formula	system	theory	remark	defect level (+2/+1) above EV of a-Si₃N₄ [eV]
silicon interstitial close to the SiO₂/Si₃N₄ interface	2.3 Å into amorphous Si₃N₄ from interface 1, bonded to 2 N at charge +2 and to 1 N + 3 Si at charge -2	r²SCAN	one site in one model; the glass itself may hold the carrier; its rebonding leaves an atom further out short of a bond; not converged with the cell's size; the same calculation in HSE06 missed its lab check	0.18